Simulation summary

Calculations on an ordered monolayer of the alcohol C10H5F17O (R-OH → RO* + ½ H2, R = 1H,1H,2H,2H-perfluorodecyl) on bare Ni(111) (2.75 molecules per nm², 1 per cell) with rev-vdW-DF2 (remark: this kind of calculation missed its lab check; such changes were mostly too negative) yield an overlayer-induced change in work function ΔW of -0.19 eV.